DFT results

A 2D sheet of Cl2PtS2 in C2/m (4-layer) was studied in GW (G0W0@r²SCAN), where its theoretical smallest direct gap equals 1.821 eV.